DFT results

| Compound | Space group | Case | Functional | Result |
|---|---|---|---|---|
| SnSi4C5 | P3m1 | As substituting for C (site 1 of 5), 1 in 20 | revPBE | theoretical E_gap (HOMO-LUMO) 0.000 eV |
| ScKBr4 | Cmmm | (010)-oriented surface, 5.3 Å slab | PBE | mean distance to the closest neighbouring atom 2.762 angstrom; slab thickness between the outermost nuclei 3.576 angstrom; separation of the closest pair of atoms 2.645 angstrom |